{"formula": "N2H4(a) → NH2NH(a) + H(a) on the Mo(110) surface with a preadsorbed oxygen density of 10.7 atoms/nm²", "case": "1.12 nm² cell", "xc": "optB88-vdW//rev-vdW-DF2", "remark": "not checked against measurements; the layer rearranges into a lower form than its reference; the layer has a lower arrangement that the search missed", "reaction energy relative to isolated adsorbed species, without coadsorbate interactions [eV]": -0.72}